Calculated properties

We ran HSE06-D3(BJ)//r²SCAN+rVV10 on the reaction N-H* + Nb(OEt)5 → N-Nb(OEt)4* + EtOH (first ligand exchange) on β-Si3N4(0001) slab with 6.0 NH2 and 6.0 NH surface sites per nm² (1.50 nm² supercell) and found that its vacuum-aligned lowest empty level of the slab after reaction and purge of any gaseous product is -1.18 eV. When an H atom (neighbours Ga at 1.57 Å (which has 4 O); nearest O at 2.38 and 2.43 Å) at an O vacancy with one H 2.1 Å away (charge -1; as H on metal; the missing O was bonded to 3 Ga; the metals nearest to the vacant site are Ga at 1.4 Å, Ga at 1.6 Å, Ga at 2.2 Å, Ga at 3.2 Å and Ga at 3.6 Å) in Ga2O3 with an amorphous structure is calculated with DFT (r2SCAN) (remark: such values missed their lab check, which had only other elements; a learned potential made the glass; metals trap two of the electrons), the ²H C_Q is 0.079 MHz and the η (EFG) is 0.05. When Ni on Ti's site in Ti2AlC [P63/mmc] is calculated with DFT (r2SCAN), the Ni Bader charge is 0.01 e, the Ni site moment, m(Ni) is 0 μ_B, the Ω_rel is -6.5 Å³ and the closest Ni-C contact is 2.08 angstrom. We ran hybrid DFT (HSE06) on the complex formed by substitutional antimony and substitutional sulfur (Sb_Si–S_Si) in silicon (Si) (ground-state configuration in each charge state) and found that its defect relaxation volume for q = 0 is 9.2 Å³, its strain derivative of the formation energy in charge state 0 under tensile biaxial strain in the (001) plane is -71 meV/%, its strain sensitivity of the defect formation energy under [110] uniaxial tensile stress, signed minimum over orientations (q = 0) is -66 meV/% and its dE_f/dε for uniaxial stress ∥ [110] (ε > 0 in tension, q = 0, max. over orientations) is 1 meV/%. We ran r²SCAN with half a core hole on an O atom (neighbours Ga at 1.90 Å (which has 4 O), Zn at 1.97 Å (4 O), In at 2.16 Å (5 O), In at 2.42 Å (5 O)) in amorphous InGaZnO4 of low density (4.75 g/cm³) (defect-free, quenched sample 5, 1 eV broadening, energy scale calibrated to ZnO's measured peak) (remark: such values missed their lab check; a learned potential made the glass) and found that its rising-edge energy at 0.25 Mb in the O K-edge absorption spectrum is 531.87 eV, its E_centroid (O K-edge XAS, 528–548 eV) is 538.85 eV, its O K-edge XAS peak position (1st of 4 peaks) is 534.8 eV, its energy of the 2nd of 4 peaks in the O K-edge XANES is 536.3 eV, its E_peak (O K-edge absorption, peak 3 of 4) is 539.3 eV and its location of the 4th of 4 maxima in the O K-edge absorption cross-section is 543.3 eV. We ran rev-vdW-DF2 on RuF5 adsorbed on Ru/Si-terminated CsCl-type RuSi(110) precovered with 10.3 H per nm² (surface cell area 0.97 nm²) (remark: the layer rearranges into a higher form than its reference, and a lower one may exist; it may split as it lands) and found that its minimum Ru-Ru bond length between adsorbate and surface is 2.50 angstrom, its minimum adsorbate–surface F–Si distance is 1.69 angstrom and its largest Ru-F bond length inside the adsorbate is 2.36 angstrom. When copper replacing tantalum (Cu_Ta) in rock-salt tantalum monocarbide [Fm-3m, #225] is calculated with DFT-PBEsol (remark: not checked against measurements), the ΔEf at a hydrostatic volume change ΔV/V0 = -1.5% is -27 meV, the ΔEf at a hydrostatic volume change ΔV/V0 = +1.5% is 15 meV, the change in defect formation energy at -2% biaxial strain in the (001) plane is -172 meV, the change in defect formation energy at +2% biaxial strain in the (001) plane is -60 meV, the ΔE^f (σ ∥ [100], ε = -1%) is -30 meV and the ΔE^f (σ ∥ [100], ε = +1%) is -8 meV. When Hf on La's site next to Y on La's site in hexagonal La2O3 [P-3m1] (charge 0, spin 1/2, about C1 symmetry, nucleus: O with 1 Y at 2.22 Å and 3 La at 2.34 to 2.38 Å, 4.45 Å from the atom with the most spin, mean of 2 alike) is calculated with hybrid DFT (HSE06), the isotropic part of the ¹⁷O hyperfine tensor is -3.18 MHz, the ¹⁷O anisotropic HFCC A_aniso (A∥ = A_iso + 2A_aniso) is -3.78 MHz, the quadrupolar coupling constant χ of oxygen-17 is 0.68 MHz, the quadrupole asymmetry parameter is 0.17, the N↑ − N↓ in the atom's Voronoi cell is 0.065 electrons and the net p-electron spin within the atom's projector augmented-wave sphere is 0.015 electrons.